First-principles data

Valence-band holes in rhombohedral CdSnAsP in R3m was studied in r2SCAN with spin–orbit coupling (remark: The undoped crystal's own electrons and holes change the coefficient by 10 μV/K or more up to 10²⁰ per cm³ at 300 K, up to 10²⁰ at 600 K and up to 10²⁰ at 900 K, and the second set's often at heavier doping and lower temperature too. Those values, of which some even have their sign reversed, hang on the overlap, and on giving electrons and holes the same relaxation time. r2SCAN can close a real gap. HSE06 gives these bands a gap of 0.05 eV), where its maximum PF/τ at 600 K with a Seebeck coefficient of at least 100 μV/K in magnitude equals 21 ×10¹⁰ W/(m K² s) and its maximum PF/τ at 900 K with a Seebeck coefficient of at least 100 μV/K in magnitude equals 33 ×10¹⁰ W/(m K² s).